| Crystal | Space group | System | Theory | Remark | Result |
|---|---|---|---|---|---|
| monoclinic HfO2 | - | tellurium on the oxygen site (TeO), on the O site with 3 Hf neighbours at a mean 2.08 Å, net spin 0 μB at charge 0 and 1 μB at charge -1 | DD-r²SCAN | the host also self-traps holes; such values missed their lab check | vertical emission energy for radiative capture of a hole by the defect in charge state -1 4.85 eV |
| beta-Si3N4 | No. 176 | iridium interstitial (Ir_{i}), net spin 1 μB at charge -2 and 0 μB at charge -3, in a metastable form at charge -2 | DD-r²SCAN | one charge is never the lowest (negative U); such values missed their lab check | vertical emission energy for radiative electron capture at charge state -2 1.10 eV; vertical photoionization energy for electron emission from charge state -3 3.60 eV; vertical emission energy for radiative capture of a hole by the defect in charge state -3 3.35 eV; vertical excitation energy from the VBM to the defect level, initial charge state -2 5.85 eV |
| α-quartz SiO2 | No. 154 | phosphorus on the oxygen site (PO), net spin 1 μB at charge +4 and 0 μB at charge +3, in a metastable form at charge +4 | HSE06 hybrid DFT | it has rearranged away from the named sites; one charge is never the lowest (negative U); an unsure charge correction; such energies were too low in their lab check | vertical emission energy for radiative electron capture at charge state +4 4.39 eV; vertical excitation energy from the VBM to the defect level, initial charge state +4 3.43 eV |
| diamond cubic Si | Fd-3m | Co on Si's site, net spin 1 μB at charge 0 and 2 μB at charge -1 | HISS | may be a broken-symmetry spin state; such values missed their lab check | vertical emission energy for radiative electron capture at charge state 0 0.64 eV; vertical photoionization energy for electron emission from charge state -1 0.87 eV; vertical emission energy for radiative capture of a hole by the defect in charge state -1 0.55 eV; vertical excitation energy from the VBM to the defect level, initial charge state 0 0.79 eV |
| 4H-SiC | - | rhodium on the silicon site (RhSi), on the hexagonal site of Si, net spin 0 μB at charge +1 and 1 μB at charge 0 | HISS | such values missed their lab check | vertical emission energy for radiative electron capture at charge state +1 1.55 eV; vertical photoionization energy for electron emission from charge state 0 2.28 eV; vertical emission energy for radiative capture of a hole by the defect in charge state 0 1.40 eV; vertical excitation energy from the VBM to the defect level, initial charge state +1 2.13 eV |